DFT results

Crystal & Symmetry & Theory & Modulus of rigidity [GPa] & Young's modulus [GPa] \\
\hline
CdInSn2O6 & R3 & r2SCAN & 48 & 131 \\
ZrTa3Re4 & Im-3m & r2SCAN & 130 & 336 \\
orthorhombic Nd$_{2}$PtSi$_{3}$ & Fmmm & PBEsol & 73 & 179 \\
tetragonal Ti$_{2}$WCo & P4/mmm & r2SCAN & 73 & 193 \\
cubic Mn$_{2}$VAl & Fm$\bar{3}$m & r2SCAN & 82 & 195 \\
HfRu2PdIn2 & P4/mmm & r2SCAN & 83 & 214 \\
BiMg2InO6 & R3 & r2SCAN & 79 & 200 \\
rhombohedral Ta$_{2}$Cr$_{3}$Ge & R$\bar{3}$m & r2SCAN & 137 & 348 \\
DyRu2SiC & Cmcm & r2SCAN & 84 & 222 \\
cubic ErOs & Pm$\bar{3}$m & PBEsol & 58 & 155 \\
hexagonal Sc$_{3}$Hf$_{3}$BeGe$_{2}$ & P$\bar{6}$2m & PBEsol & 51 & 130 \\
triclinic HfZrO$_{4}$ & P$\bar{1}$ & r2SCAN & 98 & 251 \\